First-principles data

Q: What does r²SCAN give for an O atom (bonded to 1 In, 1 Ga and 1 Zn; 2.56 Å from the defect) at an O vacancy holding two H (charge +2; as one H on metal and a hydroxyl; the missing O was bonded to 1 In and 2 Ga; nearest metals Ga at 1.7 Å, In at 2.2 Å, Ga at 2.5 Å, Zn at 3.0 Å and Ga at 3.5 Å) in amorphous InGaZnO4 of low density (5.53 g/cm³) (remark: not checked against measurements; a learned potential made the glass; without the cell's charged background, about 0.2 eV higher per unit of positive charge; with the core hole its sign may differ)?
A: The O 1s BE shift (initial state only) vs. mean O BE of the defect-free film is -0.31 eV and the ΔEB(O 1s, initial state) with respect to the same site in the defect-free cell is 0.08 eV.